{"compound": "H2O2* → OOH* + H* on Rh(111) precovered with 9.9 CO/nm²", "system": "slab area 1.01 × 10⁻¹⁴ cm² per cell", "method": "rev-vdW-DF2", "remark": "this method missed its lab check on clean surfaces' barriers", "transition-state energy relative to the adsorbed reactant [eV]": 1.00, "transition-state energy relative to the gas-phase reactant [eV]": 0.31}
{"compound": "reaction Ru(CH2CHCH2)2(cod)* → Ru(CH2CHCH2)2* + cod* on Ru(0001) precovered with 7.5 O per nm²", "system": "1.59 nm² cell, cod: 1,5-cyclooctadiene", "method": "optB88-vdW//rev-vdW-DF2", "remark": "the same calculation in rev-vdW-DF2 missed its lab check on clean surfaces' barriers", "transition-state energy relative to the adsorbed reactant [eV]": 1.55, "transition-state energy relative to the gas-phase reactant [eV]": -0.11}